{"formula": "Mg₄Nb₂O₉", "sg": "P-3c1, No. 165", "case": "hydrogen interstitial, at the allowed chemical potentials that minimize its formation energy", "xc": "r2SCAN with HSE06 band edges", "formation energy with Fermi level at valence band top (charge +1) [eV]": -2.08, "formation energy with Fermi level at valence band top (charge 0) [eV]": 2.38, "formation energy with Fermi level at valence band top (charge -1) [eV]": 5.55}